First-principles data

- YSc2Pd2 (space group P4/mbm, no. 127): r2SCAN zz component of the Pd electric-field-gradient tensor in its principal axis system -8.34 ×10²¹ V/m², asymmetry parameter of the electric field gradient at Pd 0.90, magnitude of CQ(Pd) 133 MHz, highest Pd NQR frequency 35.8 MHz
- ZrSn2Se4 (space group Pbam, no. 55): r2SCAN+rVV10 zz component of the Zr electric-field-gradient tensor in its principal axis system -1.14 ×10²¹ V/m², asymmetry parameter of the electric field gradient at Zr 0.53, magnitude of CQ(Zr) 4.84 MHz, highest Zr NQR frequency 1.38 MHz, zz component of the Sn electric-field-gradient tensor in its principal axis system -8.51 ×10²¹ V/m², asymmetry parameter of the electric field gradient at Sn 0.32
- ScAg7Zn5 (space group Imm2): r2SCAN zz component of the Sc electric-field-gradient tensor in its principal axis system -0.61 ×10²¹ V/m², asymmetry parameter of the electric field gradient at Sc 0.54, magnitude of CQ(Sc) 3.25 MHz, highest Sc NQR frequency 0.675 MHz
- KNa2Sn2I7 (space group Imm2): r2SCAN+rVV10 zz component of the K electric-field-gradient tensor in its principal axis system 0.41 ×10²¹ V/m², asymmetry parameter of the electric field gradient at K 0.07, magnitude of CQ(K) 0.596 MHz, highest K NQR frequency 0.298 MHz, zz component of the Na electric-field-gradient tensor in its principal axis system -0.079 ×10²¹ V/m², asymmetry parameter of the electric field gradient at Na 0.12
- ZrRh2Al5 (space group I4/mmm, no. 139): r2SCAN zz component of the Zr electric-field-gradient tensor in its principal axis system -1.14 ×10²¹ V/m², asymmetry parameter of the electric field gradient at Zr 0.00, magnitude of CQ(Zr) 4.85 MHz, highest Zr NQR frequency 1.45 MHz, zz component of the Rh electric-field-gradient tensor in its principal axis system 0.83 ×10²¹ V/m², asymmetry parameter of the electric field gradient at Rh 0.00
- CeYH2Cl4 (space group P-6m2, no. 187): r2SCAN+rVV10 zz component of the Y electric-field-gradient tensor in its principal axis system 6.52 ×10²¹ V/m², asymmetry parameter of the electric field gradient at Y 0.03
- LiSr3SbO6 (space group R-3c, no. 167): r2SCAN zz component of the O electric-field-gradient tensor in its principal axis system 6.79 ×10²¹ V/m², asymmetry parameter of the electric field gradient at O 0.10, magnitude of CQ(O) 4.20 MHz, highest O NQR frequency 1.26 MHz
- Si2BP (space group I-42d): r2SCAN zz component of the Si electric-field-gradient tensor in its principal axis system -6.75 ×10²¹ V/m², asymmetry parameter of the electric field gradient at Si 0.60, zz component of the B electric-field-gradient tensor in its principal axis system 0.029 ×10²¹ V/m², asymmetry parameter of the electric field gradient at B 0.00, magnitude of CQ(B) 0.028 MHz, highest B NQR frequency 0.014 MHz
- ScCrFe (space group C2/m, no. 12): r2SCAN zz component of the Sc electric-field-gradient tensor in its principal axis system -0.96 ×10²¹ V/m², asymmetry parameter of the electric field gradient at Sc 0.56, magnitude of CQ(Sc) 5.12 MHz, highest Sc NQR frequency 1.06 MHz, zz component of the Fe electric-field-gradient tensor in its principal axis system 5.49 ×10²¹ V/m², asymmetry parameter of the electric field gradient at Fe 0.86
- SrCeTi2O6 (space group I-42m, no. 121): r2SCAN+U zz component of the Sr electric-field-gradient tensor in its principal axis system -4.98 ×10²¹ V/m², asymmetry parameter of the electric field gradient at Sr 0.00, magnitude of CQ(Sr) 36.7 MHz, highest Sr NQR frequency 6.12 MHz, zz component of the Ti electric-field-gradient tensor in its principal axis system -0.66 ×10²¹ V/m², asymmetry parameter of the electric field gradient at Ti 0.00
- VCr3Ir4 (space group I4/mmm, no. 139): r2SCAN zz component of the V electric-field-gradient tensor in its principal axis system -1.11 ×10²¹ V/m², asymmetry parameter of the electric field gradient at V 0.00, magnitude of CQ(V) 1.39 MHz, highest V NQR frequency 0.299 MHz
- Li3Pd2Sn (space group Fddd, no. 70): r2SCAN zz component of the Pd electric-field-gradient tensor in its principal axis system 11.0 ×10²¹ V/m², asymmetry parameter of the electric field gradient at Pd 0.66, magnitude of CQ(Pd) 175 MHz, highest Pd NQR frequency 49.0 MHz, zz component of the Sn electric-field-gradient tensor in its principal axis system 4.94 ×10²¹ V/m², asymmetry parameter of the electric field gradient at Sn 0.15
- NaTiNbSe4 (space group Cm, no. 8): r2SCAN zz component of the Na electric-field-gradient tensor in its principal axis system -0.69 ×10²¹ V/m², asymmetry parameter of the electric field gradient at Na 0.63, magnitude of CQ(Na) 1.73 MHz, highest Na NQR frequency 0.922 MHz, zz component of the Ti electric-field-gradient tensor in its principal axis system -2.32 ×10²¹ V/m², asymmetry parameter of the electric field gradient at Ti 0.13
- CsPtAtO6 (space group P312): r2SCAN zz component of the Cs electric-field-gradient tensor in its principal axis system -15.1 ×10²¹ V/m², asymmetry parameter of the electric field gradient at Cs 0.00, magnitude of CQ(Cs) 1.26 MHz, highest Cs NQR frequency 0.269 MHz, zz component of the At electric-field-gradient tensor in its principal axis system 20.7 ×10²¹ V/m², asymmetry parameter of the electric field gradient at At 0.00
- Rb3Mg2CdF9 (space group P-3m1, no. 164): r2SCAN zz component of the Mg electric-field-gradient tensor in its principal axis system 0.084 ×10²¹ V/m², asymmetry parameter of the electric field gradient at Mg 0.00, magnitude of CQ(Mg) 0.404 MHz, highest Mg NQR frequency 0.121 MHz, zz component of the Cd electric-field-gradient tensor in its principal axis system -1.40 ×10²¹ V/m², asymmetry parameter of the electric field gradient at Cd 0.00
- CsPbAlTe3 (space group Cmcm, no. 63): r2SCAN+rVV10 zz component of the Al electric-field-gradient tensor in its principal axis system -2.42 ×10²¹ V/m², asymmetry parameter of the electric field gradient at Al 0.36, magnitude of CQ(Al) 8.57 MHz, highest Al NQR frequency 2.51 MHz
- Ba3La2MoO9 (space group P-3m1, no. 164): r2SCAN zz component of the La electric-field-gradient tensor in its principal axis system 4.11 ×10²¹ V/m², asymmetry parameter of the electric field gradient at La 0.00, magnitude of CQ(La) 20.5 MHz, highest La NQR frequency 4.38 MHz, zz component of the Mo electric-field-gradient tensor in its principal axis system -0.93 ×10²¹ V/m², asymmetry parameter of the electric field gradient at Mo 0.00
- Na2CaBiH (space group P4/mmm, no. 123): r2SCAN zz component of the Na electric-field-gradient tensor in its principal axis system 0.163 ×10²¹ V/m², asymmetry parameter of the electric field gradient at Na 0.92, magnitude of CQ(Na) 0.409 MHz, highest Na NQR frequency 0.232 MHz, zz component of the Ca electric-field-gradient tensor in its principal axis system 1.93 ×10²¹ V/m², asymmetry parameter of the electric field gradient at Ca 0.00
- ZnSnSb2 (space group P-4m2, no. 115): r2SCAN+rVV10 zz component of the Zn electric-field-gradient tensor in its principal axis system 0.67 ×10²¹ V/m², asymmetry parameter of the electric field gradient at Zn 0.00, magnitude of CQ(Zn) 1.98 MHz, highest Zn NQR frequency 0.593 MHz, zz component of the Sn electric-field-gradient tensor in its principal axis system -1.22 ×10²¹ V/m², asymmetry parameter of the electric field gradient at Sn 0.00
- Sc3Ni8Ge (space group R3m, no. 160): r2SCAN zz component of the Ge electric-field-gradient tensor in its principal axis system -0.06 ×10²¹ V/m², asymmetry parameter of the electric field gradient at Ge 0.00, magnitude of CQ(Ge) 0.287 MHz, highest Ge NQR frequency 0.048 MHz
- V2Ru3Ge (space group Cmmm, no. 65): r2SCAN zz component of the Ge electric-field-gradient tensor in its principal axis system 1.62 ×10²¹ V/m², asymmetry parameter of the electric field gradient at Ge 0.81, magnitude of CQ(Ge) 7.69 MHz, highest Ge NQR frequency 1.21 MHz
- Cs3Pb2Cl7 (space group I4/mmm, no. 139): r2SCAN+rVV10 zz component of the Pb electric-field-gradient tensor in its principal axis system -4.32 ×10²¹ V/m², asymmetry parameter of the electric field gradient at Pb 0.00
- Ti2I3Br (space group Pmn21): r2SCAN+U+rVV10 zz component of the Br electric-field-gradient tensor in its principal axis system -4.07 ×10²¹ V/m², asymmetry parameter of the electric field gradient at Br 0.68, magnitude of CQ(Br) 30.4 MHz, highest Br NQR frequency 16.3 MHz
- Hf2AsS2 (space group R-3m): r2SCAN+rVV10 zz component of the Hf electric-field-gradient tensor in its principal axis system 1.14 ×10²¹ V/m², asymmetry parameter of the electric field gradient at Hf 0.00, magnitude of CQ(Hf) 93.1 MHz, highest Hf NQR frequency 20.0 MHz, zz component of the As electric-field-gradient tensor in its principal axis system -2.45 ×10²¹ V/m², asymmetry parameter of the electric field gradient at As 0.00
- KH3As4O12 (space group P1, no. 1): r2SCAN zz component of the K electric-field-gradient tensor in its principal axis system -1.19 ×10²¹ V/m², asymmetry parameter of the electric field gradient at K 0.87, magnitude of CQ(K) 1.74 MHz, highest K NQR frequency 0.973 MHz
- Hf4SiAs (space group P4/mcc, no. 124): r2SCAN zz component of the Hf electric-field-gradient tensor in its principal axis system 7.27 ×10²¹ V/m², asymmetry parameter of the electric field gradient at Hf 0.63, magnitude of CQ(Hf) 593 MHz, highest Hf NQR frequency 122 MHz, zz component of the Si electric-field-gradient tensor in its principal axis system 4.52 ×10²¹ V/m², asymmetry parameter of the electric field gradient at Si 0.00
- CaGaSn2 (space group I4/mmm, no. 139): r2SCAN zz component of the Ca electric-field-gradient tensor in its principal axis system -0.12 ×10²¹ V/m², asymmetry parameter of the electric field gradient at Ca 0.00, magnitude of CQ(Ca) 0.117 MHz, highest Ca NQR frequency 0.025 MHz, zz component of the Ga electric-field-gradient tensor in its principal axis system 4.84 ×10²¹ V/m², asymmetry parameter of the electric field gradient at Ga 0.00
- La3GeTe2 (space group Immm): r2SCAN+rVV10 zz component of the Ge electric-field-gradient tensor in its principal axis system 3.64 ×10²¹ V/m², asymmetry parameter of the electric field gradient at Ge 0.60, magnitude of CQ(Ge) 17.2 MHz, highest Ge NQR frequency 2.79 MHz, zz component of the Te electric-field-gradient tensor in its principal axis system -3.61 ×10²¹ V/m², asymmetry parameter of the electric field gradient at Te 0.10
- LaAgW2O8 (space group C2/m, no. 12): r2SCAN zz component of the Ag electric-field-gradient tensor in its principal axis system -8.20 ×10²¹ V/m², asymmetry parameter of the electric field gradient at Ag 0.22, zz component of the La electric-field-gradient tensor in its principal axis system -7.73 ×10²¹ V/m², asymmetry parameter of the electric field gradient at La 0.11, magnitude of CQ(La) 38.5 MHz, highest La NQR frequency 8.24 MHz
- Hf3Rh2CuZn3 (space group P-62m): r2SCAN zz component of the Cu electric-field-gradient tensor in its principal axis system 2.43 ×10²¹ V/m², asymmetry parameter of the electric field gradient at Cu 0.00, magnitude of CQ(Cu) 12.9 MHz, highest Cu NQR frequency 6.47 MHz, zz component of the Zn electric-field-gradient tensor in its principal axis system 2.22 ×10²¹ V/m², asymmetry parameter of the electric field gradient at Zn 0.85
- KFeMo2O8 (space group C2/c): r2SCAN+U zz component of the Mo electric-field-gradient tensor in its principal axis system 2.55 ×10²¹ V/m², asymmetry parameter of the electric field gradient at Mo 0.08, magnitude of CQ(Mo) 1.36 MHz, highest Mo NQR frequency 0.406 MHz
- La4GeSbN (space group Cmcm, no. 63): r2SCAN+rVV10 zz component of the Ge electric-field-gradient tensor in its principal axis system -3.66 ×10²¹ V/m², asymmetry parameter of the electric field gradient at Ge 0.26, magnitude of CQ(Ge) 17.3 MHz, highest Ge NQR frequency 2.88 MHz, zz component of the Sb electric-field-gradient tensor in its principal axis system -6.29 ×10²¹ V/m², asymmetry parameter of the electric field gradient at Sb 0.62